A surface Ta atom (bonded to 5 N, and to C of the adsorbate; 0.5 Å below the adsorbate-free surface's top heavy atom; one of 2 alike) beside intact adsorbed Ru(EtCp)2 on bare, distorted (100) surface of cubic TaN (at a coverage of 0.65/nm²) was studied in r2SCAN ΔSCF on r2SCAN+rVV10 geometries (remark: its lab check passed, but had no case like this; the thin slab distorts; the surface is metastable, as it has a lower form; a lower magnetic state wasn't used; partly dissociated, with a bond stretched by over 18%; the slab is probably too thin, so it may be 0.4 eV off; its calibration, in a metal, may not carry over; a bond of the surface opens), where its core-level Ta 4f7/2 binding energy (from the Fermi level, calibrated to one measured line) equals 23.94 eV.